Computed values

H adatom on Ir(211) with 1.6 MeCp per nm² preadsorbed (in-plane cell area 1.82 nm²) was studied in RPBE//rev-vdW-DF2 (remark: the same calculation in rev-vdW-DF2 missed its lab check on clean surfaces; the clean surface's cell may differ in width), where its ΔΔE_ads vs. clean surface (positive = weaker binding) equals 0.01 eV. MoO₂Br/Mo₃Si(110) (Si-terminated, Si precoverage 17.7 nm⁻²) (in-plane cell area 1.35 nm²) was studied in RPBE//rev-vdW-DF2 (remark: the same calculation in rev-vdW-DF2 missed its lab check on clean surfaces; the surface itself rearranges; the search may have missed a lower arrangement of the layer; the clean surface was searched harder than the layer), where its ΔΔE_ads vs. clean surface (positive = weaker binding) equals 0.64 eV. SiH2Cl2 adsorbed on Ni-terminated δ-Ni2Si(100) (axes b < a < c) precovered with 5.7 Cl per nm² (1.05 nm² cell) was studied in optB88-vdW//rev-vdW-DF2 (remark: the same calculation in rev-vdW-DF2 missed its lab check on clean surfaces; the layer rearranges into a higher form than its reference, and a lower one may exist; it may split as it lands), where its ΔΔE_ads vs. clean surface (positive = weaker binding) equals 0.52 eV. Within r2SCAN+rVV10//rev-vdW-DF2, CH₃OH adsorbed on Cl-precovered Mo(110) with 8.9 Cl atoms per nm² (in-plane cell area 1.12 nm²) (remark: the same calculation in rev-vdW-DF2 missed its lab check on clean surfaces; it binds differently on the clean surface) is found to have a ΔΔE_ads vs. clean surface (positive = weaker binding) of 0.72 eV.